Simulation summary

[transition-state theory on rev-vdW-DF2//r²SCAN+rVV10] OH-terminated a-MoO3 (4.1 OH/nm²) as a model for molybdenum native oxide, reaction HfCp(NMe2)3 → Hf(C5H5)(NMe2)2* + NMe2* (HfCp(NMe2)3 = (cyclopentadienyl)tris(dimethylamido)hafnium), in-plane cell area 1.46 nm², pressure of the gas 10 Pa (remark: this method missed its lab check on sticking probabilities; a lower path may exist; an electron probably moves on adsorption; one patch of a glass that a learned potential made; the path was followed in a higher electronic state; the product can fall back, so it assumes a further step that takes 1 s; with estimated vibrations): log10 of the net rate per site in s⁻¹, ignoring competing reactions (150 °C) = 0.7, log10 of the net rate per site in s⁻¹, ignoring competing reactions (250 °C) = -1.1, log10 of the net rate per site in s⁻¹, ignoring competing reactions (350 °C) = -3.6, log10 of the net rate per site in s⁻¹, ignoring competing reactions (450 °C) = -5.4
[HSE06] amorphous gallium-zinc oxide (2:1 Ga:Zn), O vacancy holding one H (charge 0; as H on metal; the missing O was bonded to 2 Ga and 2 Zn; nearest metals Ga at 1.9 Å, Zn at 2.1 Å, Ga at 2.1 Å, Zn at 3.2 Å and Ga at 3.2 Å) (remark: not checked against measurements; a learned potential made the glass): energy relative to the mean of the two neighbouring charge states (positive if this form is never stable) = 1.27 eV
[rev-vdW-DF2] molybdenum disilicide (MoSi2) [I4/mmm], (112) surface plane, outer planes as cut: Si/Mo/Si/Si at depths of 0.0/0.6/1.3/2.0 Å, axes: 3.2 × 3.2 × 7.9 Å (remark: not checked against measurements): surface energy = 2.62 J/m²
[ωB97M(2) with measured sublimation enthalpies] reaction Mo(PhMe)2(g) + 28/3 O3(g) → Mo(s) + 14 CO2(g) + 8 H2(g) (remark: the same calculation in ωB97M-V missed its lab check): reaction enthalpy at 298 K = -75.52 eV